DFT results

Compound & Symmetry & Case & Functional & Remark & Result \\
\hline
the gas-phase dissociation LiF → Li + F & - & - & PBE0-D3(BJ)//ωB97X-D3(BJ) & not checked against measurements & bond dissociation energy D_0 5.61 eV \\
SiO2(101) (α-cristobalite, single SiOH: 4.9 nm⁻²) & - & N atom (in C10H24N3W; bonded to C and W; one of 2 alike) of the adsorbed product of the step O-H* + W(NtBu)2(NMe2)2 → O-W(NtBu)2(NMe2)* + HNMe2, adsorbed at an areal density of 0.61/nm² & r2SCAN ΔSCF on r2SCAN+rVV10 geometries & not checked against measurements; the product may have lower forms & core-level N 1s binding-energy shift (relative to N bonded to C and W in gaseous W(NtBu)2(NMe2)2) 0.60 eV; initial-state part of the N 1s shift (relative to N bonded to C and W in gaseous W(NtBu)2(NMe2)2) 1.06 eV; final-state (screening) part of the N 1s shift (relative to N bonded to C and W in gaseous W(NtBu)2(NMe2)2) -0.46 eV \\
aqueous-phase oxidation of Ge(SiH3)(OH)2-SiH3 (a model cluster for SiGe) with HOCl at the Ge-Si bond & - & multistep oxidation in 1 M etchant with 3 extra explicit solvent waters & ωB97M-V/SMD//B3LYP-D4 & this method missed its lab check & Gibbs free energy of the reactant complex relative to the separated reactants at 25 °C 14.6 kJ mol⁻¹; first transition-state Gibbs energy referenced to infinitely separated reactants (silicon–oxygen bond formation and 2 hydrogen transfers, 25 °C) 63.0 kJ mol⁻¹; free energy at 25 °C of the 1st intermediate, before bond scission, taking the separated reactants as zero 42.5 kJ mol⁻¹; Gibbs energy of the second intermediate relative to the separated reactants (with the bond whole, 25 °C) 28.2 kJ/mol; Gibbs energy of the third transition state relative to the separated reactants (Ge-O forms, Ge-Si breaks and O-Cl breaks, 25 °C) 65.6 kJ/mol; product-complex free energy at 25 °C, referenced to the free reactants -377.5 kJ mol⁻¹ \\
perovskite CaTiO3 with 1 Y for Ti and 1 interstitial H in 8 formula units & - & lowest arrangement found, stress-free, space group P1, pseudocubic axes a ≤ b ≤ c & LDA & not checked against measurements; includes local shifts around the defects & average polar displacement of Ti along a 0.011 Å; mean polar off-centring of titanium along the b axis 0.007 Å; site-averaged Ti polar displacement δ_c 0.093 Å \\
rhodium aluminide & Pm-3m, cubic & sheared along [-1-11] on (112), cell otherwise free to relax & r²SCAN & - & strain energy at 21% shear strain 111.3 meV atom⁻¹; strain energy at 24.5% shear strain 145.6 meV atom⁻¹; strain energy at 28% shear strain 183.0 meV atom⁻¹; strain energy at 31.5% shear strain 223.0 meV atom⁻¹; strain energy at 35% shear strain 263.6 meV atom⁻¹; strain energy at 38.5% shear strain 303.8 meV atom⁻¹ \\
HZO & Pc, monoclinic & N interstitial (N_i), ordered alloy, ground-state structure in each charge state & HSE & the supercell may bias an open shell's anisotropy; not checked against measurements & ΔE^f (q = 0, hydrostatic, ΔV/V_0 = -1.5%) 151 meV; ΔE^f (q = 0, hydrostatic, ΔV/V_0 = +1.5%) -150 meV; E_form(ε_biax = -2%) − E_form(ε_biax = 0), (001) plane, q = 0 131 meV; E_form(ε_biax = +2%) − E_form(ε_biax = 0), (001) plane, q = 0 -123 meV; ΔE_f (q = 0) at -1% strain under uniaxial stress along [100] 33 meV; ΔE_f (q = 0) at +1% strain under uniaxial stress along [100] -33 meV \\
reaction of HF2⁻ with Ge(OSiH3)3-SiH3 in water, breaking the Ge–Si bond (cluster model of native-oxide-covered SiGe) & - & with 3 extra explicit water molecules and 1 M etchant, via an associative route other than the lowest route identified & ωB97M-V/SMD//B3LYP-D4 & this method missed its lab check; ωB97M-V's barriers for Ge and SiGe are far above those from measured etch rates & Gibbs free energy barrier at 25 °C (largest rise from the reactants or any preceding minimum) 168.4 kJ mol⁻¹ \\
HfO2 (polar orthorhombic Pca2₁) doped with Cd on 9.38% of the cation sublattice and charge-balanced by vacancies on 4.69% of O sites & - & 0 GPa, Hf29Cd3O61 quasirandom supercell, single configuration & r2SCAN+rVV10 & - & cell volume divided by the number of cation sites 33.36 Å³; d_polar, anion average, referenced to fluorite sites 0.244 Å \\
amorphous Si3N4 with NH2 and NH surface densities of 4.3 and 4.3 nm⁻², respectively & - & N atom (bonded to 2 C and Hf, and to Si of the surface) of intact adsorbed Hf(NMe2)4, adsorbed at an areal density of 0.86/nm² & HSE06 ΔSCF on r2SCAN+rVV10 geometries & not checked against measurements; one small patch, and a learned potential made the glass; the surface is metastable, as it has a lower form; a bond of the surface opens & N 1s core-level shift with respect to N bound to 2 C and Hf in gas-phase Hf(NMe2)4 0.67 eV \\
Si(100)-(2×1) with one Cl on each dimer atom and adsorbed Si2Cl6 & - & not dissociated, surface concentration 0.85E14 cm-2 & ωB97M-V//r2SCAN+rVV10 & not checked against measurements & adsorption energy, defined as E(adsorbate/surface) − E(surface) − E(free adsorbate) -0.49 eV \\
aqueous half-reaction [IrCl(H2O)5]³⁺ + e⁻ ⇌ [IrCl(H2O)5]²⁺ & - & - & ωB97M-V/SMD//B3LYP-D4 with no outer waters and a literature proton hydration energy & this method missed its lab check; the method's mean absolute error on like measurements is 0.49 V; a structure keeps a stray imaginary mode & E°_red (vs. SHE) 3.04 V \\
melt-quenched amorphous InGaZnO4 (quench rate 270 K/ps) & - & Ga atom (bonded to 4 O; 3.66 Å from the defect) at interstitial H (charge -1; as H on metal; nearest metals Zn at 1.7 Å, In at 2.0 Å, Zn at 2.1 Å, Ga at 2.7 Å and Ga at 3.4 Å) & LAK on r2SCAN geometries & such values missed their lab check; a learned potential made the glass; usually not the lowest form at this charge & ⁷¹Ga C_Q -17.2 MHz \\
regular aluminum-oxygen bond near the interface of amorphous Al2O3 on amorphous InGa3Zn2O8 & - & 0.8 Å into the amorphous Al2O3 from interface 2, total charge 0, reaction: Al-O + H2 → Al-H + H-O & r2SCAN+rVV10 + transition-state theory with a kT/h prefactor & one path at one site in one model; not checked against measurements & common logarithm of the forward rate coefficient in s⁻¹, with zero-point correction, at 125 °C 9.8; common logarithm of the forward rate coefficient in s⁻¹, with zero-point correction, at 400 °C 11.3 \\
(Mg, Ti)-codoped w-AlN with Mg on 8.33% and Ti on 8.33% of cation sites & - & σ = 0, Al40Mg4Ti4N48 SQS (one configuration), homogeneous P reversal, wurtzite → h-BN-like → inverted wurtzite & r2SCAN+rVV10 & - & average anion displacement during polarization switching, measured against the cations 1.145 Å; effective anion charge averaged over the switching path -3.00 e \\
the gas-phase dissociative electron attachment e⁻ + ZrCl3(OEt) → ZrCl3⁻ + OEt & - & - & ωB97M-V//ωB97X-D3(BJ) & not checked against measurements; a ground state's spin is unsure; a structure keeps a stray imaginary mode & thermochemical onset at 0 K 3.52 eV \\
ZrO2 (polar orthorhombic Pca2₁) doped with Sb on 18.8% of the cation sublattice and charge-balanced by vacancies on 4.69% of O sites & - & 0 GPa, Zr26Sb6O61 quasirandom supercell, single configuration, single domain, 1-axis on the long axis, 3-axis on the polarization vector as defined from cubic fluorite & r²SCAN & not checked against measurements & elastic modulus C44 72 GPa; elastic modulus C55 49 GPa; elastic modulus C66 86 GPa \\
Cu2O(100) with 5.6 bridging OH per nm² (a model of copper's native oxide) & - & reaction Hf(OtBu)4 → Hf(OtBu)3* + OtBu* (with further changes of bonds; Hf(OtBu)4 = tetrakis(tert-butoxo)hafnium), 1.43 nm² cell & rev-vdW-DF2//r2SCAN+rVV10 & not checked against measurements; other bonds change too & energy of the adsorbed products relative to the separated reactants, with surface annealing -0.95 eV \\
rock-salt MgO with 2 Be for Mg in 16 formula units & - & one quasi-random cell, (111) film at 0% biaxial strain, space group Cm, pseudocubic axes a ≤ b ≤ c, single domain at 0 K and fixed strain & LDA & not checked against measurements; r2SCAN+rVV10 misses the rise in permittivity seen in real (Be,Mg)O films & relative permittivity normal to the film between −1 and +1 MV/cm 9.59; out-of-plane ΔP at 1 MV/cm 0.76 μC cm⁻²; energy-storage density W at 1 MV/cm normal to the film 0.38 J/cm³ \\
the gas-phase reaction cyclo[C(C(CH2)(CH3))CHCHC(CH3)CHCH] → cyclo[C(C(CH2)(CH3))CHCHC(CH2)CHCH] + H & - & - & CCSD(T)//PBE0-D3(BJ) & not checked against measurements & 298 K enthalpy of reaction 371.6 kJ mol⁻¹ \\
cyclo[C(CH(CH2)2)CCHC(CH3)(O)CCH]_ad + O_ad → cyclo[C(CH(CH)(CH2))CCHC(CH3)(O)CCH]_ad + OH_ad on the (10-15) surface of Ru & - & - & harmonic transition-state theory on RPBE//rev-vdW-DF2 & - & log10 of the site-normalized forward rate constant in s⁻¹ at unit coverages, 200 °C -3.8; log10 of the site-normalized forward rate constant in s⁻¹ at unit coverages, 300 °C -0.8; log10 of the site-normalized forward rate constant in s⁻¹ at unit coverages, 400 °C 1.3; log10 of the reverse rate constant in s⁻¹ at 300 °C, per site at unit coverages -1.3 \\
P63mc phase of GaN incorporating 2.7×10²¹ Ge atoms per cm³ in place of 6.25% of its N atoms & - & without spin-orbit coupling, periodic arrangement of neutral dopant atoms, undoped bulk r2SCAN cell dimensions & LAK on r2SCAN geometries & not checked against measurements; the valence band edge is ill-defined & calculated mean energy of the lowest majority-spin impurity band in the gap (above the valence band edge) 0.16 eV; calculated bottom of the lowest majority-spin impurity band in the gap (above the valence band edge) -0.48 eV; calculated top of the lowest majority-spin impurity band in the gap (above the valence band edge) 0.69 eV; filling fraction of the lowest in-gap impurity band in the majority spin channel 100 %; share on Ge of the lowest majority-spin impurity band in the gap 29 %; share on Ge's neighbors of the lowest majority-spin impurity band in the gap 30 % \\
aqueous oxidation of the Si-B bond of SiH2(OH)-BH3⁻ (a cluster model of boron-doped silicon) by HO2⁻ & - & etchant conc. 1 M, single-step oxidation, 3 added explicit H₂O & LC-ωPBE-D3(BJ)/SMD//B3LYP-D4 & this method missed its lab check; continuum solvation is poor at so high a charge & Gibbs free energy of the reactant complex relative to the separated reactants at 25 °C 20.7 kJ mol⁻¹; Gibbs energy of the transition state relative to the separated reactants (Si-O forms, B-O forms, Si-B breaks, O-O breaks and H transfer, 25 °C) 110.7 kJ/mol; product-complex free energy at 25 °C, referenced to the free reactants -460.3 kJ mol⁻¹ \\
gas-phase dissociative electron attachment e⁻ + Si(tBu)F3 → SiF3 + tBu⁻ & - & - & PBE0-D3(BJ)//ωB97X-D3(BJ) & not checked against measurements & thermochemical onset at 0 K 3.94 eV \\
subsurface N_i in Ir(111) & - & adsorbate density 5.2 N nm⁻² (3/cell), lowest-energy subsurface position of the weakest-bound atom for depths down to 2.15 Å, remaining adsorbates on the surface & RPBE on rescaled rev-vdW-DF2 geometries & the same calculation in rev-vdW-DF2 missed its lab check on pure metals; reference state: metastable, as a structure with two adatoms bonded lies lower & energy difference ΔE with respect to N at the surface adsorption site 1.85 eV \\
amorphous In-Zn oxide (In:Zn = 1:3) & - & O atom (bonded to 2 In and 1 Zn; to 3 In and 1 Zn without the defect; 3.66 Å from the defect) at interstitial H (charge -1; as a hydroxyl; nearest metals Zn at 2.4 Å, Zn at 2.4 Å, In at 2.5 Å, In at 2.6 Å and Zn at 3.4 Å) & r²SCAN & such values missed their lab check; a learned potential made the glass; it may ionize in a larger cell; metals trap two of the electrons, and in HSE06 such forms are almost never as stable as charge +1 & C_Q(¹⁷O) 5.37 MHz; quadrupolar asymmetry 0.50 \\
CuBe & Pm-3m, cubic & [001](100) slip & RPBE on r2SCAN geometries & not checked against measurements & γ_us (normal relaxation only) 1505 mJ/m² \\
free-standing (-201) nanosheet of β-Ga2O3 (C2/m) containing 6 layers of cations & - & indexed to lattice parameters 12.2, 3.0 and 5.8 Å, clean slab with relaxed in-plane lattice vectors, areas of the bulk-truncated slab & r2SCAN+rVV10 & not checked against measurements & effective coordination number in cation layer 1 from the surface, averaged over both faces 4.6; effective coordination number in cation layer 2 from the surface, averaged over both faces 4.7; effective coordination number in cation layer 3 from the surface, averaged over both faces 4.9 \\
cyclo[C(CH2CH3)(SiH)CHCHCHCH]* → cyclo[C(CH2CH3)(Si)CHCHCHCH]* + H* on Ni/Si-terminated NiSi(111) & - & - & r2SCAN+rVV10//rev-vdW-DF2 & the same calculation in rev-vdW-DF2 missed its lab check; the surface itself rearranges & E_TS − E_IS, with the adsorbed reactant as initial state 0.68 eV \\
amorphous In-Ga-Zn oxide (In:Ga:Zn = 1:3:2) & - & In atom (bonded to 5 O; 3.77 Å from the defect) at an O vacancy holding one H (charge -1; as H on metal; the missing O was bonded to 3 Ga; nearest metals Ga at 1.4 Å, In at 2.1 Å, Zn at 2.4 Å, Ga at 3.3 Å and Ga at 3.4 Å) & LAK on r2SCAN geometries & such values missed their lab check, which had only other elements; a learned potential made the glass; metals trap two of the electrons, and in HSE06 such forms are almost never as stable as charge +1 & ¹¹⁵In NMR quadrupolar coupling parameter C_Q -297 MHz \\
interstitial hydrogen near the Si(001)/SiO2 interface (model 2) & - & distance to interface 1 = 5.3 Å, in a-SiO2, CN(O) = 1 at q = +1, CN(Si) = 1 at q = -1 & TASK & one site in one model; shallow levels aren't counted; its depth differs with its charge & thermodynamically stable charge state with the Fermi level at the Si valence band maximum 1 e; equilibrium defect charge for the Fermi level at E_C of Si -1 e \\
Cl2 adsorbed at the bare (-111) face of monoclinic ZrO2 & - & not dissociated, surface concentration 0.75E14 cm-2 & r2SCAN+rVV10 & at best metastable, as a reacted form is lower in r2SCAN+rVV10 & net charge of the adsorbed species by Bader partitioning -0.13 e; ΔE_vac on adsorption 0.01 eV \\
BMe3 adsorbed on bare α-Al2O3(0001) & - & coverage 0.73 per nm², intact & ωB97M-V//r2SCAN+rVV10 & not checked against measurements & adsorption energy, defined as E(adsorbate/surface) − E(surface) − E(free adsorbate) -0.94 eV \\